| Formula | Symmetry | Case | Functional | Surface energy [J/m²] |
|---|---|---|---|---|
| CdAs2(321) surface | No. 98 | - | r²SCAN+rVV10 | 0.70 |
| Ti13O22(100) surface | No. 64 | - | r2SCAN | 1.06 |
| TiTaMo(103) surface | No. 107 | - | r2SCAN | 2.42 |
| Ni3Bi2S2(111) surface | No. 199 | non-spin-polarized | r²SCAN+rVV10 | 0.86 |